DFT results

r²SCAN+rVV10 run on H/Si(100)-(2×1) (1 ML, one H per dimer atom), surface Si atom (bonded to Si, and to 2 F and N of the adsorbate; 1.2 Å above the adsorbate-free surface's top heavy atom) beside reacted NF3 (split into FN (on Si) and 2 × F (on Si)), surface concentration Γ = 0.85 nm⁻² (remark: other products may be lower) finished: length of the Si–Si bond = 2.34 Å, surface–adsorbate Si–F bond length = 1.59 Å, surface–adsorbate Si–N bond length = 1.73 Å